First-principles data

[DD-PBE0] F on O's site in amorphous Ga-Zn oxide (Ga:Zn = 1:2), at an O site originally bonded to Ga at 1.89 Å, Zn at 1.96 Å, Zn at 2.01 Å, Zn at 2.02 Å, Fermi level at the conduction band minimum, against ½F2 and ½O2 (remark: a learned potential made the glass; not checked against measurements; one site in one model): formation energy (charge +1) = -0.20 eV
[HSE06] a-In-Ga-Zn-O (In:Ga:Zn = 2:2:1) containing an H_i defect, mean over 5 sites with 1 In + 1 Zn around the site, Fermi level at the conduction band minimum, against ½H2 (remark: a learned potential made the glass; not checked against measurements): formation energy (charge -1, counting only the hydride at -1) = 1.17 eV
[RPBE//rev-vdW-DF2] Ru(cyclo[CH2CHCHCHCHCH])(C6H6) adsorbed on Al-terminated RuAl(100) (remark: the same calculation in rev-vdW-DF2 missed its lab check; some starts fell apart, so it may be short-lived): formation energy (against Ru(s), CH4(g) and H2(g)) = 15.23 eV
[DD-PBE0] molecule of N₂ occupying an interstice of the amorphous In₂O₃ network, cavity-adjacent position occupied in the 0 charge state by molecular N₂, with a 2.60 Å In–N bond and the second N uncoordinated by metal, ε_F at the CBM, chemical potential taken from N₂ gas (remark: a learned potential made the glass; not checked against measurements; without dispersion; one site in one model): formation energy (charge 0) = 1.78 eV
[r²SCAN] absorbed moisture (a single H2O, molecular or as two -OH groups) in amorphous indium-gallium-zinc oxide with a metal atom ratio of 1:1:2, at a site beside a void where it rests at charge 0 as two hydroxyls, with O bonded to Ga at 1.89 Å, Zn at 2.05 Å, and O bonded to Ga at 1.91 Å, In at 2.11 Å, Fermi level at the conduction band minimum, against water vapour (remark: a learned potential made the glass; not checked against measurements, and a related check on crystals missed; without dispersion; one site in one model): formation energy (charge 0) = -1.34 eV
[optB88-vdW//rev-vdW-DF2] atomic H adsorbed on Ni(111) (remark: the same calculation in rev-vdW-DF2 missed its lab check): formation energy (against H2(g)) = -0.49 eV
[optB88-vdW//rev-vdW-DF2] CH₂C(O)CC(CH)O_ads on iridium (211) (remark: the same calculation in rev-vdW-DF2 missed its lab check): formation energy (against CH4(g), H2O(g) and H2(g)) = 5.03 eV
[HSE06] a-InGaZnO₄:O_i, at a site where it rests at charge 0 as a peroxide ion, with O bonded to Ga at 1.91 Å, Ga at 2.08 Å, and O bonded to Zn at 2.00 Å, In at 2.17 Å, Fermi level at the conduction band minimum, against ½O2 (remark: a learned potential made the glass; not checked against measurements, and a related check on crystals missed; a single hole may be bound too weakly; one site in one model; a lower form of another sort isn't counted): formation energy (charge -1) = 0.61 eV
[RPBE//rev-vdW-DF2] Sc(cyclo[CCHCHCHCH])(Me-amd)Cp adsorbed on Al/Sc-terminated Al3Sc(111), Me-amd: N,N'-dimethylacetamidinate (remark: the same calculation in rev-vdW-DF2 missed its lab check): formation energy (against Sc(s), CH4(g), NH3(g) and H2(g)) = 15.39 eV
[optB88-vdW//rev-vdW-DF2] cyclo[CCHCHCHCH] adsorbed on Si-terminated C54-TiSi2(111) precovered with 8.8 Si per nm², 1.36 nm² cell (remark: the same calculation in rev-vdW-DF2 missed its lab check on clean surfaces): formation energy (against CH4(g) and H2(g)) = 5.82 eV
[RPBE//rev-vdW-DF2] CCC(C)CCHCO_ads on ruthenium (101̄1) (remark: the same calculation in rev-vdW-DF2 missed its lab check): formation energy (against CH4(g), H2O(g) and H2(g)) = 11.29 eV
[r²SCAN] interstitial molecular O₂ in amorphous indium gallium oxide (In:Ga = 2:1), adjacent to a void, where the charge 0 state is a triplet O₂ molecule with no metal bound to either O, Fermi energy at the conduction band edge, relative to gaseous O₂ (remark: a learned potential made the glass; not checked against measurements, and a related check on crystals missed; without dispersion; one site in one model): formation energy (charge 0) = 0.60 eV, formation energy (charge -1) = 0.38 eV
[rev-vdW-DF2] CH₂CHCO_ads on cobalt (0001) (remark: this method missed its lab check): formation energy (against CH4(g), H2O(g) and H2(g)) = 3.09 eV
[PBEsol on r2SCAN geometries] TaN (tantalum nitride) in No. 187, neutral N monovacancy (V(N)), chemical potentials bounded by the elemental phases or spontaneous vacancy formation, competing compounds not considered (remark: not checked against measurements; may not be converged with the cell's size): formation energy (Ta-rich) = 2.37 eV, formation energy (N-rich) = 5.04 eV
[RPBE//rev-vdW-DF2] CH₂N adsorbed on the Si-terminated HfSi(210) surface (b < c < a) (remark: the same calculation in rev-vdW-DF2 missed its lab check): formation energy (against CH4(g), NH3(g) and H2(g)) = 1.40 eV
[RPBE//rev-vdW-DF2] CCHC adsorbed on Rh(111) with a precoverage of 2.0 CN nm⁻², in-plane cell area 1.01 nm² (remark: the same calculation in rev-vdW-DF2 missed its lab check on clean surfaces): formation energy (against CH4(g) and H2(g)) = 4.94 eV, change in adsorption energy from the clean surface (positive if weaker) = 0.04 eV